Calculated properties

Formula & Space group & Case & Theory & Remark & E$_{surf}$ [J m⁻²] \\
\hline
Cs3 H6 Ir1(110) slab & Fm-3m, No. 225 & film 12.7 angstroms in thickness & DFT (LDA) & doubtful: it includes the strain energy of another functional's geometry & 0.35 \\
Pd6 Sb2 Si1(10-10) slab & P-62m, No. 189 & film 6.0 angstroms in thickness & MACE-MPA-0 (machine-learned potential) & - & 0.83 \\
Cu1 O8 P2 Zn2(001) slab & P-1, No. 2 & film 18.4 angstroms in thickness & BEEF-vdW & doubtful: it includes the strain energy of another functional's geometry & 0.32 \\
TaVWSi6 & Fmm2 & (010) surface, 4.0 Å film & DFT (r2SCAN) & - & 2.26 \\
L12 Pd$_{3}$Cu(311) slab & - & film 11.5 angstroms in thickness & MEAM (force field) & - & 1.62 \\
Cu1 Pd2 Sc3(10-10) slab & P-3m1, No. 164 & film 8.0 angstroms in thickness & hybrid DFT (HSE06) & doubtful: it includes the strain energy of another functional's geometry & 1.44 \\
Pt3Sn4 & C2/m & (110) surface, 8.0 Å film & optB88-vdW & doubtful: it includes the strain energy of another functional's geometry & 0.95 \\
B1 Ru1(010) slab & Immm, No. 71 & film 4.9 angstroms in thickness & DFT (PBEsol) & - & 3.38 \\
hR24-WB3 & R-3m & (10-10) surface, 7.5 Å film & SevenNet-0 (machine-learned potential) & - & 2.88 \\
Fe4 Ni5 Pd1(110) slab & Pmmm, No. 47 & film 8.2 angstroms in thickness & DFT (r2SCAN) & doubtful: it includes the strain energy of another functional's geometry & 2.10 \\
Cd1 Mg2 Te3(010) slab & Cc, No. 9 & film 13.7 angstroms in thickness & r2SCAN+D3(BJ)-ATM & - & 0.41 \\
As1 Na1 Sr1(110) slab & F-43m, No. 216 & film 10.1 angstroms in thickness & MACE-MPA-0 (machine-learned potential) & - & 0.51 \\